Computed values

We ran GGA-PBEsol on TaW6Ru in No. 123 and found that its compression modulus is 306 GPa.

When Sc2S2Se in No. 166 is calculated with r2SCAN+D3(BJ), the compression modulus is 40 GPa.

We ran r²SCAN on Hg3MgSTe3 in No. 160 and found that its compression modulus is 42 GPa.

We ran PET-OMAD-S (machine-learned potential) on PbMgSSe in No. 10 and found that its compression modulus is 61 GPa.

We ran PET-OMat-S (machine-learned potential) on V4Pd5Pt3 in No. 5 and found that its compression modulus is 199 GPa.

When AgTlGeF6 in F-43m (on the lattice of NaTlGeF6) is calculated with PET-MAD-S 1.6 (machine-learned potential), the compression modulus is 75 GPa.

When In2BPAs2 in Pm is calculated with PET-OMAD-S (machine-learned potential), the compression modulus is 60 GPa.

We ran MACE-MPA-0 (machine-learned potential) on PtCoAl in C2/m and found that its compression modulus is 192 GPa.

When Fe6IrGa in No. 166 is calculated with GGA-PBEsol, the compression modulus is 205 GPa.

We ran GGA-PBEsol on AlMo5 in Cmmm and found that its compression modulus is 239 GPa.

When Mn2FeCo in No. 44 is calculated with GGA-PBEsol, the compression modulus is 233 GPa.

We ran MACE-MPA-0 (machine-learned potential) on RuCoNiSi6 in No. 44 and found that its compression modulus is 170 GPa.

When SnPb3Se2Te2 in No. 65 is calculated with MACE-MPA-0 (machine-learned potential), the compression modulus is 39 GPa.

When CaAuCd3 in No. 107 is calculated with HSE, the compression modulus is 48 GPa.

We ran r²SCAN on NbPt in Pnma and found that its compression modulus is 235 GPa.

When InGa3N4 in No. 25 is calculated with r²SCAN, the compression modulus is 180 GPa.

When Mo2CrTaN4 in P-3m1 (on the lattice of Mo2CrRuN4) is calculated with r²SCAN, the compression modulus is 401 GPa.

When Mg3LiHg2 in No. 123 is calculated with PET-OMat-S (machine-learned potential), the compression modulus is 37 GPa.

We ran PET-OMat-S (machine-learned potential) on GdRhGa in C2/m and found that its compression modulus is 69 GPa.

We ran PET-OMat-S (machine-learned potential) on ZrMoSi in No. 139 and found that its compression modulus is 172 GPa.

When TaPd8 in No. 139 is calculated with r²SCAN, the compression modulus is 199 GPa.

We ran PET-OMat-S (machine-learned potential) on Sc2PtAl4Ge2 in No. 139 and found that its compression modulus is 92 GPa.

When Na4Co7O16 in P21 is calculated with GGA-PBEsol, the compression modulus is 116 GPa.

When Y3As2 in No. 166 is calculated with r²SCAN, the compression modulus is 60 GPa.

When Hf3VFe4 in P4/mmm is calculated with GGA-PBEsol, the compression modulus is 192 GPa.

We ran PET-OMat-S (machine-learned potential) on Mg3PN3 in No. 194 (using the Mg3BN3 cell parameters) and found that its compression modulus is 114 GPa.

When MgHfNi4 in No. 216 is calculated with GGA-PBEsol, the compression modulus is 174 GPa.

When MgHgZn2TeSe3 in No. 9 is calculated with PET-OMAD-S+D3(BJ) (machine-learned potential), the compression modulus is 55 GPa.

We ran r²SCAN on BeCu3Te4 in No. 215 and found that its compression modulus is 61 GPa.

We ran EAM (force field) on FeAu9Cu2 in P4/mmm and found that its compression modulus is 165 GPa.

We ran r²SCAN on La4ScGa3O12 in No. 2 (using the La4AlGa3O12 cell parameters) and found that its compression modulus is 221 GPa.

When KHCl2 in No. 166 is calculated with HSE, the compression modulus is 11 GPa.